Simulation summary

When CoPt3Ni2Ti3 (Imm2) is calculated with PBEsol, the V/N is 14.3 Å³/atom.

We ran r2SCAN+D4 on C18H4F4N4Se4 (P-1) (in the unit cell of C18H4F4N4S4) (remark: doubtful) and found that its CBM effective mass is 1.69 m_0.

When double perovskite NaLa2TaO6 is calculated with WC, the calculated band gap is 4.02 eV.

We ran SevenNet-0 (machine-learned potential) on Ti2Co5NiAl4 (I4/mmm) (under uniaxial strain of +1% in the [001] direction) and found that its strain energy is 0.413 meV atom⁻¹ and its uniaxial stress (tension positive) is 1.048 GPa.